Compound	Space group	Case	Theory	Result
Nb4ZnAlC2	P-6m2, No. 187	neutral antisite Zn on the C sublattice, 32 atoms per supercell	r2SCAN	average nearest-neighbor outward relaxation at the defect site 0.189 Å; maximum host-atom displacement Δr_max 0.220 Å
AsS2	P2_1, No. 4	-	evGW@r2SCAN	calculated largest E_g near the Fermi energy 2.519 eV; calculated gap between the highest occupied and lowest unoccupied levels 2.519 eV